Simulation summary

Cu<sub>4</sub>CaSbAs (Cmmm), at 12 gigapascals
functional: r2SCAN meta-GGA
longest Cu–X distance (X = first-shell neighbor): 2.777 Å
volumetric strain: -9.980 %

CuCoY<sub>4</sub>S<sub>2</sub> (Amm2), +3% equibiaxial strain in (001)
functional: r2SCAN meta-GGA
longest Cu–X distance (X = first-shell neighbor): 2.490 Å
out-of-plane strain ε<sub>⊥</sub> for the (001) orientation: -2.147 %

Al<sub>7</sub>Cu<sub>2</sub>Pt<sub>5</sub> (Cmmm), -2.4% equibiaxial strain in (001)
functional: r2SCAN meta-GGA
longest Cu–X distance (X = first-shell neighbor): 2.824 Å
out-of-plane strain ε<sub>⊥</sub> for the (001) orientation: 3.619 %

Al<sub>9</sub>Ag<sub>2</sub>Cu<sub>4</sub> (C2/m), uniaxially strained by +0.75% along [010]
functional: r2SCAN meta-GGA
longest Cu–X distance (X = first-shell neighbor): 2.947 Å
mean transverse normal strain: -0.254 %

Cu<sub>3</sub>AgSr<sub>4</sub> (Pmm2), uniaxially strained by -1% along [100]
functional: r2SCAN meta-GGA
longest Cu–X distance (X = first-shell neighbor): 2.685 Å
mean transverse normal strain: 0.367 %

Cu<sub>4</sub>Ti<sub>2</sub>HfSi<sub>4</sub> (Imm2), -1% equibiaxial strain in (010)
functional: r2SCAN meta-GGA
longest Cu–X distance (X = first-shell neighbor): 2.489 Å
out-of-plane strain ε<sub>⊥</sub> for the (010) orientation: 0.928 %

Ga<sub>2</sub>Cu<sub>4</sub>AgLiS<sub>8</sub> (Amm2), at 10 gigapascals
functional: r2SCAN meta-GGA
longest Cu–X distance (X = first-shell neighbor): 2.199 Å
volumetric strain: -10.27 %

V<sub>4</sub>Ag<sub>3</sub>CuO<sub>12</sub> (Immm)
functional: DFT (PBEsol)
longest Cu–X distance (X = first-shell neighbor): 1.993 Å